| Compound | Space group | Case | Theory | Remark | Result | measured |
|---|---|---|---|---|---|---|
| SrAuNiZn | R3m | - | r²SCAN | - | average volume per atom 21.7 Å^3/atom | - |
| IrNi2MgB | P4/mmm | - | PET-OMat-S (machine-learned potential) | - | bulk elastic modulus 176 GPa | - |
| CsNaZnO2 | C2/c | - | HSE | - | theoretical band-gap energy 3.74 eV | - |
| GeSi2 | Imma | -1% (001) biaxial strain | r²SCAN | - | E_strained − E_unstrained 2.372 meV/atom; mean in-plane stress σ∥ (positive = tensile) -1.763 GPa | - |
| rock-salt CsF | Fm-3m | - | PBE0 | - | theoretical band-gap energy 7.99 eV | band gap 9.8 eV (rock salt, mostly low-temperature values) |
| Mg2SnGeP4 | I-4 | - | SOGGA11 | - | formation energy from the elements -0.35 eV atom⁻¹ | - |
| BaSrZr2O6 | Imm2 | - | LMBJ | - | electron effective mass 0.77 m0 | - |
| CaSiN2 | I-42d | - | PET-OMat-S+D3(BJ) (machine-learned potential) | without LO-TO splitting | maximum zone-center phonon frequency (no LO-TO splitting) 905 cm⁻¹ | - |
| K2CrH5 | P4/mmm | - | GGA-PBEsol | - | formation energy from the elements -0.13 eV atom⁻¹ | - |
| CsGeSbBr6 | P312 | - | r2SCAN+D3(BJ) | without LO-TO splitting | maximum zone-center phonon frequency (no LO-TO splitting) 192 cm⁻¹ | - |
| BiSb3S4O4 | Amm2 | - | GGA-PBEsol | - | density of states within about 0.4 eV of the Fermi energy 0.104 states/eV per atom; Γ-point frequency of the computational cell's topmost phonon branch 511.5 cm⁻¹ | - |
| CsCl-type CsI | - | at p = 0.5 GPa | r²SCAN | - | bulk elastic modulus 15 GPa | CsI (CsCl structure, Pm-3m) at ambient pressure: bulk modulus 12.8 GPa (298 K, adiabatic) |